r²SCAN gives the Ta-S pair (Ta on Cu's site and S on Cu's site) in Cu (Fm-3m) (108-site supercell, 4.56 Å apart, on lattice sites 4.37 Å apart, sharing 2 host neighbours) a nearest S–Cu separation of 2.44 Å and an off-centre shift of sulfur relative to its lattice site of 0.17 Å.